r2SCAN+rVV10 gives the reaction C=C + HBr → C(Br)-CH of one molecule with one C=C bond in hydrogenated amorphous carbon (a-C:H) with 36% H (modelled as C96H54) (at one 1.32 Å bond picked as typical, with the attacked C bonded to 3 C, and the double bond's other C to 3 C at angles of 116° and 126° to the bond, at the transition state) (remark: the glass is a bond-switching model) a Bader charge on C at the site of attack of 0.00 e, a q$_{Bader}$ of the double bond's other C of 0.00 e, an AIM charge on the bromine atom from the reactant molecule of -0.21 e and a Bader charge on the transferred H atom of 0.07 e.